Simulation summary

TaWS4, nanosheet / PBEsol / mean NN distance 2.416 angstrom / thickness d from the bottommost to the topmost atom 3.127 angstrom / unit cell dimension a 3.232 angstrom / unit-cell edge length b 5.612 angstrom / average distance from the S site to its 3 nearest neighbors 2.428 angstrom